DFT results

Formula & Symmetry & Case & Method & Result \\
\hline
CsSc2F7 & Cmmm & neutral F vacancy (site 2 of 3), 30-atom cell & r2SCAN+D3(BJ) & theoretical maximum gap around the Fermi energy 4.744 eV; theoretical HOMO-LUMO energy gap ΔEHL 1.361 eV \\
Sb4Te3 & R-3m & Mn atom occupying a Sb lattice site (Mn(Sb)) (6-fold site), 1-in-28 replacement & DFT-r2SCAN & lattice parameter a 4.293 Å; unit-cell parameter c 43.50 Å; average of the 6 shortest interatomic distances from the doping site 2.944 Å; relative change in volume per atom -0.869 % \\
Rb2KNb3O9 & P3m1 & - & DFT-HSE06 & elastic stiffness c11 201.3 GPa; elastic stiffness c12 64.71 GPa; elastic stiffness c13 32.07 GPa; elastic stiffness c33 201.7 GPa; elastic stiffness c44 21.11 GPa \\
Mg2Zn5O7 & Cm & - & DFT-HSE06 & theoretical maximum gap around the Fermi energy 3.026 eV; theoretical HOMO-LUMO energy gap ΔEHL 3.026 eV \\